Computed values

MgAgAlSe3 in Cc, #9 by HSE => energy relative to the Cm ordering with 71% unlike pairs -9.007 meV atom⁻¹